Calculated properties

Within rev-vdW-DF2, the band of the antisymmetric C-H stretch of CH3 bonded to N (the higher in wavenumber of 2 such; 2 modes per cell) at the reacting site after the step O-H* + Hf(NEtMe)4 → O-Hf(NEtMe)3* + HNEtMe on Si(100)-(2×1), with one OH and one H on each dimer, and every OH on the same side of the row (1.2 nm² cell) (remark: not checked against measurements; the product may have lower forms) is found to have an IR band intensity per simulation cell (electric field along the surface normal) of 46 km/mol.